First-principles data

| compound | case | method | remark | segregation energy at the most stable site, relative to an interstitial site in bulk TiSi$_2$ (negative = favourable) [eV] |
|---|---|---|---|---|
| interstitial C at the coincidence interface of C54 TiSi2(001) with two sheets of graphene | one solute atom per 0.59 nm², matched at 1:4 surface cells, rotated by 0.1°, graphene strained by -2.8% and -3.4%, with a the shortest axis and c the longest | RPBE+D4 | not checked against measurements; an idealized interface, with no sites tried inside the graphene | -1.44 |